Ti4GeC2Sb (P-6m2) by DFT (r2SCAN) -> average Bader volume per Ti atom 9.5 Å3, average Bader volume per Ge atom 22.3 Å3, average Bader volume per C atom 13.7 Å3, average Bader volume per Sb atom 25.2 Å3